DFT results

Calculations on a Pbcn HfO2 (100) slab in vacuum (6 cation layers) (reference cell for hkl: 4.9 × 5.7 × 5.2 Å, adsorbate loading per face: 1 H2O per 30 Å²) with r2SCAN+rVV10 (remark: not checked against measurements) yield an avg. bond length (cation layer no. 1 from the surface, top/bottom avg.) of 2.044 Å, an avg. bond length (cation layer no. 2 from the surface, top/bottom avg.) of 2.079 Å and an avg. bond length (cation layer no. 3 from the surface, top/bottom avg.) of 2.080 Å.